Computed values

DFT-LDA run on triclinic Be4Sn4P6BiSb in P1, #1 (remark: doubtful: it includes the strain energy of another functional's geometry) finished: mixing energy relative to Be2Sn2P3Sb and Be2Sn2P3Bi in the C2 structure = 0.433 meV atom⁻¹